Task: estimate the MACE-MPA-0 (machine-learned potential) result for Rh$_{2}$W in #139.
Answer: bulk modulus 261 GPa

Q: What does PBEsol give for NbIr2 in C2/m?
A: The bulk modulus is 301 GPa.

Q: What does MACE-MPA-0 (machine-learned potential) give for NbTi$_{5}$ in #191?
A: The bulk modulus is 143 GPa.

Task: estimate the GFN1-xTB (tight binding) result for AsB$_{4}$NP$_{2}$ in #25.
Answer: bulk modulus 184 GPa

Q: What does PET-OMAD-S (machine-learned potential) give for CuGaPdPt in #99?
A: The bulk modulus is 174 GPa.

Task: estimate the r2SCAN result for Al$_{3}$Ni$_{2}$Pt in #156.
Answer: bulk modulus 158 GPa

Task: estimate the EAM (force field) result for Co$_{5}$Pt$_{6}$ in #71 (remark: doubtful: it relaxed to a cell whose proportions differ from the given one's by over 8%).
Answer: bulk modulus 227 GPa

Task: estimate the MACE-MPA-0 (machine-learned potential) result for Al$_{2}$MnO$_{6}$Pb in #146 (remark: not the ground state).
Answer: bulk modulus 159 GPa

Task: estimate the rVV10 result for LiPbRhTi in #216.
Answer: bulk modulus 111 GPa

Task: estimate the SevenNet-l3i5 (machine-learned potential) result for La$_{3}$O in #182 (on the lattice of Y3O).
Answer: bulk modulus 91 GPa

Q: What does r2SCAN give for Lu3Co2Zn in P4/mmm?
A: The bulk modulus is 82 GPa.

Task: estimate the SevenNet-l3i5 (machine-learned potential) result for Rh5Mn in P-3m1.
Answer: bulk modulus 182 GPa

Q: What does HSE06+D3 give for COSe in #160?
A: The bulk modulus is 4 GPa.

Q: What does PET-MAD-S 1.6 (machine-learned potential) give for Ga5AlP2Sb4 in C2?
A: The bulk modulus is 57 GPa.

Task: estimate the PBEsol result for Ru2Co2Ni in I4mm.
Answer: bulk modulus 253 GPa

Q: What does PET-OMat-S (machine-learned potential) give for TiNb3Co7Ag in R3m?
A: The bulk modulus is 178 GPa.